harmonic transition-state theory on rev-vdW-DF2 gives HCl* decomposition into Cl* and H* on the Al-terminated (110) surface of Al3Ta precovered with 9.3 C atoms per nm² (1.4 nm² cell) (remark: this method missed its lab check on clean surfaces' barriers; the surface itself rearranges; an adsorbed state may be short-lived; the layer has a lower arrangement that the search missed; the barrier may be far too high, as the path may not begin at the reactant's lowest pose; the layer rearranges into a higher form than its reference, and a lower one may exist; the search may have missed a lower arrangement of the layer; may include a further rebuilding of the surface) a log10(k_f/s⁻¹) at 200 °C of 7.4, a log10(k_f/s⁻¹) at 300 °C of 8.2 and a log10(k_f/s⁻¹) at 400 °C of 8.8. binary-encounter-Bethe (BEB) theory on G0W0 levels//ωB97X-D3(BJ) predicts that gaseous SiH(NH2)2 (name: diamidohydridosilicon) (remark: not checked against measurements) has a 8 eV total electron ionisation (EI) cross-section of 0.0833 Å², a 10 eV total electron ionisation (EI) cross-section of 0.414 Å², a 12 eV total electron ionisation (EI) cross-section of 1.03 Å², a 15 eV total electron ionisation (EI) cross-section of 2.18 Å², a 20 eV total electron ionisation (EI) cross-section of 4.25 Å² and a 30 eV total electron ionisation (EI) cross-section of 7.14 Å².